{"formula": "H interstitial in amorphous InGaZnO₄ (cooling rate 270 K/ps)", "case": "N = 168 atoms, sample 6", "xc": "r2SCAN", "remark": "a learned potential made the glass; the activation energy is too high, to judge by measurements", "long-range migration barrier from the lowest-energy site, charge state +1 [eV]": 1.34}